Compound  Symmetry  Case  Method  Result
TaLaMg2N4  Pmn2_1  P_N center (site 1 of 3), 1-in-16 replacement  HSE06  a 7.318 Å; b 6.156 Å; c lattice constant 5.540 Å; average distance from the dopant site to its 3 nearest neighbors 2.461 Å; relative change in volume per atom 4.330 %
Ga3PdCa3Ge2  P31m  -  r²SCAN  a 6.940 Å; c lattice constant 4.368 Å